TaNb$_{2}$WTe$_{8}$ (Imm2) was studied in rev-vdW-DF2, where its V/N equals 26.1 A^3/atom.